DFT results

Formula & Symmetry & System & Functional & Remark & Result & experiment \\
\hline
ordered Cs$_{0.5}$K$_{0.5}$ZnAs & No. 164 & - & r²SCAN+D4+SOC & - & computed VBM–CBM gap 0.7 eV & - \\
CuHg$_{2}$GaSe$_{4}$ & No. 121 & neutral Cu on the Ga site, periodic cell with 32 atoms & r²SCAN & doubtful: the moment doesn't fit the electron count, so bands are partly filled on this k-mesh & total magnetization of the cell 0.592 μB; maximum site-projected spin moment 0.066 μB & - \\
BaCaGeS4 & No. 11 & neutral Ge-on-Ca antisite (Ge_Ca), 56-atom cell, μi = μi(pure element) & DFT-LDA & doubtful: it includes the strain energy of another functional's geometry & E$_{form}$ 4.2 eV & - \\
CoNi$_{3}$Pt$_{4}$Se$_{16}$ & No. 1 & - & rVV10 & - & electronic DOS in a window of about ±0.4 eV centered on the Fermi energy 0.398 states/eV per atom; mixing enthalpy with respect to P1 CoPtSe$_{4}$ and P1 NiPtSe$_{4}$ -3.584 meV per atom & - \\
Sb$_{2}$AsS$_{2}$ & - & neutral Sb vacancy defect (3-fold site) in a sheet, periodic cell with 30 atoms & GGA-PBEsol & - & computed gap between the highest occupied and lowest unoccupied levels 0.000 eV & - \\
Sn$_{3}$Ge$_{2}$Si$_{7}$ & No. 8 & - & r²SCAN & - & unit-cell parameter a 13.43 Å; lattice parameter b 4.049 Å; cell parameter along the c axis 11.56 Å & - \\
CaAlSi & No. 109 & - & rVV10 & - & computed VBM–CBM gap 0.0 eV & CaAlSi (phase not stated): band gap = 0 eV (a metal, no gap) \\
ordered Cd$_{0.8}$Zn$_{0.2}$Se$_{0.2}$Te$_{0.8}$ & No. 119 & - & optPBE-vdW & - & hole effective mass (harmonic mean over directions) 0.141 m0 & - \\